First-principles data

Hf2TaNbGe2 in Immm by GGA-PBEsol (remark: doubtful: it relaxed to a cell whose proportions differ from the given one's by over 8%) => electronic DOS in a window of about ±0.4 eV centered on the Fermi energy 0.482 states/eV per atom
Co8B3C in P422 by GGA-PBEsol => electronic DOS in a window of about ±0.4 eV centered on the Fermi energy 1.041 states/eV per atom, spin polarization near the Fermi level -46.37 %, maximum local spin moment 0.923 μ_B
FeCoNiZnN in Pmmm by r2SCAN+rVV10 => electronic DOS in a window of about ±0.4 eV centered on the Fermi energy 0.528 states/eV per atom, spin polarization near the Fermi level -66.13 %, maximum local spin moment 2.472 μ_B
Hf2NbRh6Zn3 in Immm, uniaxial strain ε = -2.25% along [010] by r2SCAN+SOC => electronic DOS in a window of about ±0.4 eV centered on the Fermi energy 0.411 states/eV per atom
Ga7P2N4Sb in R3m by r²SCAN => electronic DOS in a window of about ±0.4 eV centered on the Fermi energy 0.110 states/eV per atom
Ga7NSb6 in R3m by HSE => electronic DOS in a window of about ±0.4 eV centered on the Fermi energy 0.080 states/eV per atom
PtCd2 in Fm-3m by r²SCAN (remark: doubtful) => electronic DOS in a window of about ±0.4 eV centered on the Fermi energy 0.333 states/eV per atom
HfInN2 in P4/mmm by vdW-DF2 => electronic DOS in a window of about ±0.4 eV centered on the Fermi energy 0.314 states/eV per atom, formation energy referenced to the Fm-3m phases of HfN and InN 147.6 meV per atom
Co4Al3GaGe4 in I4mm by r²SCAN => electronic DOS in a window of about ±0.4 eV centered on the Fermi energy 0.348 states/eV per atom, spin polarization near the Fermi level 16.70 %, maximum local spin moment 0.675 μ_B
NbMo7C4 in P3m1 by HSE => electronic DOS in a window of about ±0.4 eV centered on the Fermi energy 0.343 states/eV per atom, formation energy referenced to the P-3m1 phases of Mo2C and Nb2C -20.18 meV per atom
NbVW in P-3m1 by r²SCAN => electronic DOS in a window of about ±0.4 eV centered on the Fermi energy 1.073 states/eV per atom, largest normal-mode wavenumber at the simulation cell's Brillouin-zone center 273.2 1/cm, formation energy referenced to the P-3m1 phases of V2W and Nb2W 31.28 meV per atom
WMoGe4 in P4/mmm by rMS-RPBEl => electronic DOS in a window of about ±0.4 eV centered on the Fermi energy 0.246 states/eV per atom